crystal; symmetry; functional; maximum magnetic moment on an individual atom [μB]; magnetic polarization J [T]; magnitude of the spin polarisation P at the Fermi energy [%]; FM stabilisation energy against the most favourable competing order [meV per magnetic atom]
hexagonal Co7As; #187; r2SCAN meta-GGA; 1.92; 1.58; 59; 123